{"compound": "Si-C bond breaking by acid hydrolysis (H₃O⁺, aqueous) in the Si(OH)₃-CH₃ cluster model of a low-dielectric-constant organosilicate", "system": "6 additional explicit water molecules, 1 M etchant, dissociative pathway", "method": "ωB97M-V/SMD//B3LYP-D4", "remark": "this method missed its lab check; the change with temperature is unreliable; probably too high, as the hydronium must stay beside the bond", "overall free-energy barrier ΔG‡ (80 °C, largest climb from the reactants or any earlier minimum) [kJ/mol]": 183.2, "common logarithm of the transition-state theory (TST) rate per bond per second in 1 molar etchant at 80 °C": -14.2, "overall free-energy barrier ΔG‡ (160 °C, largest climb from the reactants or any earlier minimum) [kJ/mol]": 198.7, "common logarithm of the transition-state theory (TST) rate per bond per second in 1 molar etchant at 160 °C": -11.0}
{"compound": "the aqueous cleavage of the Si-Si bond of SiHF2-SiH3 (a cluster model of silicon) by HF2⁻ with NH4⁺", "system": "3 further explicit waters, etchant at 1 mol/L, its parts already together, associative path", "method": "ωB97M-V/SMD//B3LYP-D4", "remark": "this method missed its lab check; the change with temperature is unreliable", "overall free-energy barrier ΔG‡ (80 °C, largest climb from the reactants or any earlier minimum) [kJ/mol]": 69.3, "log10 of the Eyring rate constant per bond (s⁻¹) at 80 °C and 1 M preassociated etchant": 2.6}
{"compound": "the aqueous cleavage of the Si-Br bond of SiH(SiH3)2-Br (a cluster model of silicon after a halogen's etch) by water (helped by HF)", "system": "3 further explicit waters, etchant at 1 mol/L, associative path", "method": "ωB97M-V/SMD//B3LYP-D4", "remark": "this method missed its lab check; the change with temperature is unreliable; counts from a minimum that may not be reached; rough, as its top isn't a saddle", "overall free-energy barrier ΔG‡ (80 °C, largest climb from the reactants or any earlier minimum, even an off-pathway one) [kJ/mol]": 40.8}
{"compound": "F⁻/NH₄⁺ attack on the Si–N bond of Si(OSiH₃)₂(NH₂)–NHSiH₃ (SiON cluster model) in water", "system": "explicit solvation by 3 extra waters, 1 molar etchant in preassociated form, associative channel", "method": "ωB97M-V/SMD//B3LYP-D4", "remark": "this method missed its lab check; the change with temperature is unreliable; ωB97M-V's Si-N barriers are far below those from measured etch rates", "overall free-energy barrier ΔG‡ (80 °C, largest climb from the reactants or any earlier minimum) [kJ/mol]": 49.6, "log10 of the Eyring rate constant per bond (s⁻¹) at 80 °C and 1 M preassociated etchant": 5.5}